Lu3InSe6 (space group C2/m), (001) surface
functional: r2SCAN+rVV10
surface energy: 0.54 J/m2